Computed values

When Ru(CH₃)(CO)₂* dissociation into Ru(CO)₂* and CH₃* on Ru(0001) is calculated with harmonic transition-state theory on RPBE//rev-vdW-DF2 (remark: a ligand is bound by another atom than usual), the log10 of the forward rate constant in s⁻¹ (200 °C) is 5.7, the log10 of the forward rate constant in s⁻¹ (300 °C) is 6.7, the log10 of the forward rate constant in s⁻¹ (400 °C) is 7.5 and the log10 of the backward rate constant in s⁻¹ (300 °C, per site at unit coverages) is 6.4.
We ran harmonic transition-state theory on optB88-vdW//rev-vdW-DF2 on the reaction Rh(hfac)(CO)2* → Rh(hfac)(CO)* + CO* on Rh(211) precovered with 5.6 NH per nm² (1.78 nm² cell, hfac: hexafluoroacetylacetonate) (remark: the same calculation in rev-vdW-DF2 missed its lab check on clean surfaces' barriers; may be too fast, as any rise to the separated fragments isn't counted) and found that its log10 of the forward rate constant in s⁻¹ (200 °C) is 13.0, its log10 of the forward rate constant in s⁻¹ (300 °C) is 13.1, its log10 of the forward rate constant in s⁻¹ (400 °C) is 13.1 and its log10 of the reaction probability per collision from the gas (300 °C, if the layer doesn't block it) is 0.0.
When the step NH* + O* → OH* + N* on the (100) facet of Ir is calculated with harmonic transition-state theory on RPBE//rev-vdW-DF2, the log10 of the forward rate constant in s⁻¹ (200 °C, per site at unit coverages) is 8.9, the log10 of the forward rate constant in s⁻¹ (300 °C, per site at unit coverages) is 9.5, the log10 of the forward rate constant in s⁻¹ (400 °C, per site at unit coverages) is 10.0 and the log10 of the backward rate constant in s⁻¹ (300 °C, per site at unit coverages) is 10.7.